DFT results

1. As3Ga3In2Sb2 [I-4m2], neutral Ga-on-In antisite defect, 30-atom cell: OFR2 calculated electronic gap between occupied and empty levels 0.000 eV
2. chalcopyrite AGSe, Se-site P, 1 in 16: r²SCAN0 calculated electronic gap between occupied and empty levels 1.542 eV, total magnetization of the cell 1 μB, max. atomic spin moment ms 0.370 μB